First-principles data

| crystal | symmetry | method | incompressibility [GPa] |
|---|---|---|---|
| CuVO₃ (copper vanadium oxide) | Cm, monoclinic | r²SCAN | 19 |
| ilmenite sodium metaantimonate | - | r²SCAN | 85 |
| LaZrPd₂ intermetallic | P4/mmm, tetragonal | r²SCAN | 99 |
| CeIr₂Si (cerium iridium silicide) | I4₁/amd, tetragonal | r²SCAN | 170 |
| Sc₃Al₅O₁₂ (scandium aluminum oxide) | Ia3̄d, cubic | r²SCAN | 194 |
| FePd₃Au₂ intermetallic | Cmmm, orthorhombic | r²SCAN | 168 |
| Ca3PtN | Pnma | r²SCAN | 65 |
| ScMgHfFe intermetallic | P4mm, tetragonal | r²SCAN | 71 |
| V2Pd9Pt | P4/mmm | r²SCAN | 191 |
| NbPd₄Au₃ intermetallic | I4/mmm, tetragonal | r²SCAN | 176 |
| KMgBO₃ | P2₁3, cubic | r²SCAN | 62 |
| Bi2(SeO3)3 | P21/c | r²SCAN | 29 |